Formula & Symmetry & Functional & Result \\
\hline
NbAl$_{35}$N$_{36}$ & P3m1, No. 156 & DFT (r2SCAN) & density 3.38 g/cm³; energy above competing phases 50 meV/atom; cohesive energy 5.80 eV/atom \\
zircon-type VHoO$_{4}$ & - & DFT (r2SCAN) & density 5.91 g/cm³; energy above competing phases -196 meV/atom \\